{"formula": "WC (10-10) (P-6m2)/Ba3In2O6 (001) (I4/mmm) interface", "xc": "r2SCAN+rVV10 with HSE06 band edges", "remark": "this method failed a lab check: a barrier's change between two metals on one substrate", "electron Schottky barrier [eV]": 0.18, "hole Schottky barrier [eV]": 1.94}
{"formula": "Sb-doped MoSi2(110)/Si(111) interface (Sb on Si site)", "case": "sheet concentration of 1.95×10¹⁴ atoms/cm²", "xc": "r2SCAN meta-GGA", "remark": "an idealized interface; this method failed its lab check", "barrier height for electrons (Φ_B,n) [eV]": 0.13, "SBH for holes [eV]": 0.65}